DFT results

Crystal & Symmetry & Case & Theory & Remark & Overall reaction energy per atom removed [eV] \\
\hline
bulk ZnO crystal & P63mc & etch reaction ZnO(s) + 2 HCl(g) + PMe3(g) → ZnCl2(PMe3)(g) + H2O(g) & ωB97M-V//r2SCAN+rVV10 & only r2SCAN+rVV10 has a lab check's verdict & -1.00 \\
bulk ZrF$_{4}$ crystal & C2/c & etch reaction ZrF4(s) + PMe3(g) → ZrF4(PMe3)(g) & RPBE//r2SCAN+rVV10 & only r2SCAN+rVV10 has a lab check's verdict & -0.14 \\
fluorinated bixbyite In2O3(111), with 3.4 F per nm² & - & reaction In* + 3 F* + 3 Sn(acac)2(g) → In vacancy + In(acac)3(g) + 3 SnF(acac)(g) at a top In atom (originally bonded to 3 O and 3 F), 1.78 nm² cell & r2SCAN+rVV10 & this method missed its lab check on which materials etch & 4.28 \\
bulk HfF$_{4}$ crystal & C2/c & etch reaction HfF4(s) + 4 CH3OH(g) → Hf(OCH3)4(g) + 4 HF(g) & HSE06-D3(BJ)//r2SCAN+rVV10 & only r2SCAN+rVV10 has a lab check's verdict & 4.08 \\
amorphous AlF$_{3}$ & - & reaction Al* + 3 F* + 2 CH4(g) → Al vacancy + AlF(CH3)2(g) + 2 HF(g) at a top Al atom (originally bonded to 5 F), 1.39 nm² supercell & RPBE//r2SCAN+rVV10 & r2SCAN+rVV10 missed its lab check on which materials etch; one site of one small amorphous model & 5.97 \\
bulk Al$_{2}$O$_{3}$ crystal & R-3c & etch reaction 1/2 Al2O3(s) + 3 CF3COOH(g) → Al(CF3COO)3(g) + 1.5 H2O(g) & RPBE//r2SCAN+rVV10 & only r2SCAN+rVV10 has a lab check's verdict & 0.32 \\
CuI surface with (110) orientation & - & reaction Cu* + I* + pyridine(g) → Cu vacancy + CuI(py)(g) (py = pyridine) at a top Cu atom (originally bonded to 3 I), 1.52 nm² supercell & r2SCAN+rVV10 & not checked against measurements; includes a rearrangement of the surface; the vacancy's form may be peculiar to r2SCAN+rVV10 & 1.60 \\
bulk YF3 & Pnma & etch reaction YF3(s) + CH3OH(g) → YF2(OCH3)(g) + HF(g) & RPBE//r2SCAN+rVV10 & only r2SCAN+rVV10 has a lab check's verdict & 3.21 \\
NiCl$_{2}$(10$\bar{1}$4) with an extra NiCl$_{2}$ formula unit & - & reaction Ni* + 2 Cl* + TMEDA(g) → NiCl2(TMEDA)(g) (TMEDA = tetramethylethylenediamine) at the added Ni atom (originally bonded to 4 Cl), 1.44 nm² supercell & r2SCAN+rVV10 & not checked against measurements & -1.02 \\
amorphous HfF$_{4}$ & - & reaction Hf* + 4 F* + 2 pyridine(g) → Hf vacancy + HfF4(py)2(g) (py = pyridine) at a top Hf atom (originally bonded to 6 F), 1.39 nm² supercell & HSE06-D3(BJ)//r2SCAN+rVV10 & not checked against measurements; one site of one small amorphous model & 0.60 \\
chlorine-terminated m-HfO$_{2}$($\bar{1}$11) with a Cl surface density of 9.2 nm⁻² & - & reaction Hf* + 4 Cl* + PEt3(g) → Hf vacancy + HfCl4(PEt3)(g) at a top Hf atom (originally bonded to 4 O and 3 Cl), 1.31 nm² supercell & r2SCAN+rVV10 & not checked against measurements; includes the strain of a crowded layer; may include a rearrangement of the surface & 0.37 \\
bulk LaF$_{3}$ crystal & P-3c1 & etch reaction LaF3(s) + 3 C2H6(g) → La(C2H5)3(g) + 3 HF(g) & HSE06-D3(BJ)//r2SCAN+rVV10 & only r2SCAN+rVV10 has a lab check's verdict & 12.44 \\
fivefold site of GaF$_{3}$(01$\bar{1}$2) & - & reaction Ga* + 3 F* + TMEDA(g) → Ga vacancy + GaF3(TMEDA)(g) (TMEDA = tetramethylethylenediamine) at a top Ga atom (originally bonded to 5 F), 2.01 nm² supercell & HSE06-D3(BJ)//r2SCAN+rVV10 & not checked against measurements & 2.13 \\
bulk ScF$_{3}$ crystal & Pm-3m & etch reaction ScF3(s) + CH4(g) → ScF2(CH3)(g) + HF(g) & r2SCAN+rVV10 & - & 6.42 \\
clean (010) facet of β-Ga$_{2}$O$_{3}$ & - & reaction Ga* + 3 Hacac(g) → Ga vacancy holding 3 H + Ga(acac)3(g) at a top Ga atom (originally bonded to 3 O), 1.37 nm² supercell & rev-vdW-DF2//r2SCAN+rVV10 & r2SCAN+rVV10 missed its lab check on which materials etch; the surface is metastable, as it has a lower form & -3.51 \\
bulk LiF & Fm-3m & etch reaction LiF(s) + CO(g) → LiF(CO)(g) & RPBE//r2SCAN+rVV10 & only r2SCAN+rVV10 has a lab check's verdict & 2.04 \\